| compound | symmetry | experiment | method | calculated bandgap energy [eV] |
|---|---|---|---|---|
| selenium monosulfide (SeS) | P3_221, no. 154 | - | DD-r²SCANH with spin-orbit coupling | 2.6 |
| Cd2Sn5O9Te2 | P1 | - | DFT-HSE06 | 1.7 |
| Ag3PSe4 | P-43m, no. 215 | - | DFT-HSE06 | 0.3 |
| PbSn2O6 | P2_1/c, no. 14 | - | DFT-HSE06 | 1.7 |
| cubic silver(I) oxide | - | band gap = 1.4 eV (direct, approximate) | DFT-HSE06 | 1.2 |
| MgAl2SiN4 | Pmn21 | - | DD-RSH-CAM | 6.6 |
| Mg6B2N | P-3m1, no. 164 | - | DFT-r2SCAN | 0.0 |
| Pb2MnO4 | P4_2/mbc, no. 135 | - | r²SCAN+U | 1.0 |
| Na2MgCdP2 | P3m1, no. 156 | - | DFT-r2SCAN | 1.1 |
| RbB2AsO6 | R-3 | - | DFT-HSE06 | 5.5 |
| K8Ba4Y4Se11SI3Br | P21/m | - | DFT-r2SCAN | 2.4 |
| Se5S | C2, no. 5 | - | DFT-HSE06 | 2.1 |
| hafnium titanate (HfTiO4) | I-4m2, no. 119 | HfTiO4 (orthorhombic, Pbcn): optical gap = 3.42 eV (film, as deposited, indirect allowed transition, XPS Hf:Ti 0.48:0.52, optical absorption) | DFT-HSE06 | 3.8 |
| Ge4TeO11 | P-1, no. 2 | - | DFT-HSE06 | 2.9 |
| Ca2OBr2 | P2_1/c, no. 14 | - | G0W0 with spin-orbit coupling | 6.3 |
| CaSc2Se4 | P2/m, no. 10 | - | DFT-HSE06 | 1.5 |